## polar orthorhombic (Pca21) Hf0.5Zr0.5O2 with Y on 6.25% of the cation sites and Ta on 6.25% of the cation sites, (001) layer under equibiaxial strain of +2%, one Hf14Zr14Y2Ta2O64 special quasi-random cell, domain-wall-free switching through Pbcm with oxygen displaced across the cation layers
r²SCAN results
remark: the same calculation in r2SCAN+rVV10 missed its lab check; real films switch at far lower fields
homogeneous-switching coercive field from the path's steepest slope, forward: 16.5 MV/cm
intrinsic coercive field from max. dE/dP along the path, backward switching: 16.4 MV/cm